Computed values

## AlB2 in P6/mmm, (11-20) surface, 9.0 Å film
PBE results
density of states within about 0.2 eV of the Fermi level: 0.178 states/eV per atom